DFT results

ZrB2O4F2 [Amm2] by HSE06, of the electrons alone, at long wavelengths → birefringence 0.287, optical refractive index 1.521
Sr3Cd3Sb4 [I-43d] by r2SCAN, of the electrons alone, at long wavelengths → birefringence 0.000, optical refractive index 4.115